Calculated properties

Crystal & Space group & Case & Theory & Remark & Result \\
\hline
Au₆PNbS₈ & P-4m2 & - & HSE06 & - & density ρ 5.643 g cm⁻³; average nearest-neighbor distance 2.311 angstrom; unit cell dimension a 8.690 angstrom; lattice parameter c 6.087 angstrom; Au-site bond distance averaged over the first neighbor shell 2.683 angstrom \\
MnCo2Al3 & P4/mmm & - & r2SCAN & - & DOS near E_F (about ±0.2 eV) 0.351 states/eV per atom; spin polarization ratio near the Fermi energy -16.11 %; largest atomic spin magnetic moment 2.860 μB \\
Zn₂Sb₂O₇ & C2/m & uniaxially strained by +2.4% along [001], zero transverse strain & AK13 & - & m_h* (harmonic average over directions) 3.432 mₑ \\
AgHg₂InSe₄ & C2 & - & GAM & - & volume 32 Å^3/atom \\
Ir7In & Fm-3m & - & SCAN & doubtful & DOS near E_F (about ±0.2 eV) 0.731 states/eV per atom \\
Pt₂In₃ & P-3m1 & ε_[11-20] = -3%, uniaxial & vdW-DF & - & DOS near E_F (about ±0.2 eV) 0.257 states/eV per atom \\
MgCdGe & F-43m & ε_[111] = +2.25%, uniaxial & PBEsol & - & volume 22 Å^3/atom \\
ZrTiNi₂Si₂ & R3m & - & SevenNet-0+D3(BJ) (machine-learned potential) & - & elastic stiffness constant C44 44.41 GPa; VRH Poisson's ratio 0.377; polycrystalline longitudinal sound velocity 5.965 km/s; transverse acoustic velocity v_T in polycrystalline form 2.654 km/s; θ_D from the mean sound velocity 360.1 K \\
MoSe2 & P21/m & - & rev-vdW-DF2 & - & volume 21 Å^3/atom \\
Co₂Pt₂Ni₃ & R-3m & ε_[1-100] = -3.6%, uniaxial & EAM (force field) & - & volume 12 Å^3/atom \\
Hg₃SnSeTe₃ & R3m & - & HSE06 & - & computed bandgap energy 0.0 eV \\
Co₃PdNi₂ & P2/m & - & EAM (force field) & - & bulk modulus B_0 171 GPa \\